Simulation summary

Calculations on Ga4Ge2LaRh (P4/mmm) with hybrid DFT (HSE06) yield a GH of 28.95 GPa, an isotropic Young's modulus in the Voigt–Reuss–Hill (VRH) scheme of 78.71 GPa, an elastic modulus C11 of 130.5 GPa, an elastic modulus C12 of 80.09 GPa, an elastic modulus C13 of 69.33 GPa and an elastic modulus C33 of 141.5 GPa.

Calculations on a neutral Rh vacancy in La3Rh2 (R-3) (30-atom cell) with r²SCAN+SOC yield a density of states N(E) averaged over approximately EF ± 0.4 eV of 0.824 states/eV per atom.

With vdW-DF-C09, we obtain for the (110) surface of Sc5Pt4Ga (P4/mmm) (9.3 Å film) (remark: doubtful: it includes the strain energy of another functional's geometry) a surface energy σ of 1.6 J/m².

Calculations on a (101)-oriented surface of ordered Mg0.8Zn0.2In (P4/mmm) (6.3 Å film) with DFT-LDA (remark: doubtful) yield a density of states N(E) averaged over approximately EF ± 0.2 eV of 0.341 states/eV per atom.

With hybrid DFT (HSE06), we obtain for the (110) surface of Hf4ZrC5 (I4/m) (5.2 Å film) a density of states N(E) averaged over approximately EF ± 0.2 eV of 0.067 states/eV per atom.

With HISS, we obtain for F6K2U (P-62m) a theoretical HOMO-LUMO gap of 5.288 eV and a largest local magnetic moment (spin contribution) of 1.710 Bohr magnetons.

With DFT (r2SCAN), we obtain for a (10-10)-oriented surface of Co3GeMn2 (P-3m1) (6.9 Å film) a theoretical Eg of 0.0 eV.

Calculations on C4Hf8N (R-3m) with hybrid DFT (HSE06) yield a density of states N(E) averaged over approximately EF ± 0.4 eV of 0.277 states/eV per atom.

Calculations on In3Te (R-3m) with hybrid DFT (HSE06) yield a density of states N(E) averaged over approximately EF ± 0.2 eV of 0.354 states/eV per atom and an avg. Fermi velocity vF of 10.39 10⁵ m/s.

Calculations on a neutral He interstitial in K2CrOF5 (C2/c) (36-atom cell) with DFT (PBEsol) (remark: doubtful) yield a theoretical largest gap near EF of 1.710 eV.

Calculations on Zr12Ag2ZnGa (Fm-3) with DFT (PBEsol) yield a density of states N(E) averaged over approximately EF ± 0.4 eV of 0.986 states/eV per atom and a ΔE_mix vs. Pm-3 Zr6AgGa and Pm-3 Zr6AgZn of -0.466 meV atom⁻¹.

With DFT (PBEsol), we obtain for Si at the Sb position (Si_Sb) in Sb3Sn (R-3m) (1 in 24) an energy of substitution of 0.7 eV.